compound; symmetry; system; theory; remark; result
a (001) superlattice of rock-salt MgO and BeO; -; 2 and 1 cation planes in turn, stress-free, space group Cc, pseudocubic axes a ≤ b; r2SCAN+rVV10; "not checked against measurements; the rock-salt cell is probably only metastable; functionals give different forms of the rock-salt cell; functionals give different space groups"; "lattice constant a 4.147 Å; lattice constant b 4.204 Å; lattice constant c 4.131 Å; volume per formula unit 18.00 Å³; largest deviation of a cell angle from 90° 0.9 degrees"
an isolated pair of neutral Lu and Ir atoms; -; lowest electronic state found, relative to the separate atoms; scalar-relativistic r2SCAN; "not checked against measurements; lacks spin-orbit coupling, which matters here"; "interaction energy (1.8 Å apart) -1.733 eV; interaction energy (2 Å apart) -4.637 eV"
pseudomorphic Au/Ta(110); -; 3 monolayers; r2SCAN+rVV10; -; "work function 5.24 eV; shortest distance from the first layer to substrate Ta 2.79 Å; Bader charge per atom of the first layer -0.43 e; magnitude of the top layer's Hirshfeld spin moment per atom 0.00 μB; top layer's d-band centre relative to the Fermi level -3.50 eV"
the reaction CH2C* + O* → CHC* + OH* on Ru(0001); -; -; rev-vdW-DF2; this method missed its lab check; activation barrier from the separately adsorbed reactants 1.84 eV
ion-pair production in the gas phase (e + AsClBr → AsCl⁺ + Br⁻ + e); -; -; r2SCAN-D4//ωB97X-D3(BJ); not checked against measurements; thermochemical threshold energy at 0 K 8.46 eV
slab model of the orthorhombic Pca21 ZrO2 (100) surface (free-standing, 6 cation layers); -; polar axis c, with 1 × (O replaced by 2 Cl) on each face per 26 Å² cell; r2SCAN+rVV10; not checked against measurements; "mean bond length of Cl bound to 1 cation (at the surface) 2.43 Å; mean Bader charge of Cl bound to 1 cation (at the surface) -0.65 e; mean bond length of Cl bound to 2 cations (at the surface) 2.60 Å; mean Bader charge of Cl bound to 2 cations (at the surface) -0.68 e; mean bond length of O bound to 3 cations (at the surface) 2.13 Å; mean Bader charge of O bound to 3 cations (at the surface) -1.27 e"
4H-SiC; P63mc; Fe on Si's site, 4H polytype, charge -1, spin 5/2, on the hexagonal site of Si, about C3v symmetry, nucleus: Si with 4 C at 1.85 to 1.89 Å, 3.09 Å from the atom with the most spin, mean of 3 alike; HSE06; the isotropic part lacks core polarization; "principal ²⁹Si hyperfine value (smallest in size) -3.42 MHz; principal ²⁹Si hyperfine value (middle in size) -3.70 MHz; principal ²⁹Si hyperfine value (largest in size) -5.35 MHz"
RuOF2⁻ formation by electron attachment to gas-phase RuO2F2 with loss of a neutral oxygen atom; -; -; PBE0-D3(BJ)//ωB97X-D3(BJ); not checked against measurements; thermochemical threshold energy at 0 K 0.92 eV
Si-N bond breaking by H2O (H3PO4-assisted, aqueous, Si3N4 cluster model Si(NHSiH3)(NH2)2-NHSiH3); -; 3 further explicit waters, etchant at 1 mol/L, associative path; PBE0-D3(BJ)/SMD//B3LYP-D4; "this method missed its lab check; probably overstates the barrier, as another protonated group would leave first; ωB97M-V's Si-N barriers are far below those from measured etch rates"; "Gibbs energy barrier at 25 °C (largest rise from the reactants or any minimum reached first) 38.9 kJ/mol; log10 of the Eyring rate per bond in s⁻¹ (25 °C, 1 mol/L of etchant) 6.0"
amorphous InGaZnO_x (In/Ga/Zn molar ratio 1/3/6); -; O atom (neighbours Ga at 1.80 Å (which has 4 O), Zn at 1.90 Å (4 O), Zn at 2.13 Å (5 O)), defect-free, quenched sample 2, 1 eV broadening, energy scale calibrated to ZnO's measured peak; r2SCAN with half a core hole; "not checked against measurements; a learned potential made the glass"; "peak cross-section of the O K-edge absorption (1st of 3 peaks) 0.87 Mb; peak cross-section of the O K-edge absorption (2nd of 3 peaks) 1.00 Mb; peak cross-section of the O K-edge absorption (3rd of 3 peaks) 0.40 Mb"
the gas-phase dissociation FeF2(CO)4⁻ (rearranged) → FeF(CO)4⁻ + F; -; -; ωB97M-V//ωB97X-D3(BJ); "not checked against measurements; far from the other functionals; the double hybrid and the other functionals disagree"; dissociation energy at 0 K 3.42 eV
BF(NH3) → B(NH3) + F (gas phase); -; -; PBE0-D3(BJ)//ωB97X-D3(BJ); not checked against measurements; bond dissociation energy at 0 K 7.01 eV
SiF3 on Si-terminated NiSi2(111); -; -; RPBE//rev-vdW-DF2; the same calculation in rev-vdW-DF2 missed its lab check; formation energy (against HF(g), SiH4(g) and H2(g)) -3.65 eV
Si; Fd-3m; ordered alloy formed by replacing 1 out of every 32 Si atoms with Ge, neutral Si31Ge cell of symmetry I-43m, in shear on (111) along [11-2], other stresses relaxed; r²SCAN; -; "strain energy (at 21% shear strain) 132.5 meV/atom; strain energy (at 24.5% shear strain) 170.5 meV/atom; strain energy (at 28% shear strain) 210.5 meV/atom; strain energy (at 31.5% shear strain) 252.4 meV/atom; strain energy (at 33.2% shear strain) 273.6 meV/atom; strain energy (at 34.1% shear strain) 284.0 meV/atom"
gas-phase dissociative ionization e⁻ + Te(tBu)F → TeF + tBu⁺ + 2 e⁻; -; -; B2GP-PLYP-D3(BJ)//ωB97X-D3(BJ); not checked against measurements; thermochemical threshold energy at 0 K 8.83 eV
OTi6; P-31c; r2SCAN structure; HSE06 + Boltzmann transport with a constant mean free path; not checked against measurements; "transverse orbital magnetoresistance Δρ/ρ (averaged over three axes, with field times mean free path at 100 T nm) 2.9 %; transverse orbital magnetoresistance Δρ/ρ (averaged over three axes, with field times mean free path at 1000 T nm) 50 %; longitudinal orbital magnetoresistance Δρ/ρ (averaged over three axes, with field times mean free path at 100 T nm) 1.3 %; longitudinal orbital magnetoresistance Δρ/ρ (averaged over three axes, with field times mean free path at 1000 T nm) 18 %"